Fr4SeS5 (Cm)
functional: DFT-HSE06
remark: doubtful: it includes the strain energy of another functional's geometry
mixing energy relative to Fr2Se3 and Fr2S3 in the Cmc21 structure: 4.272 meV atom⁻¹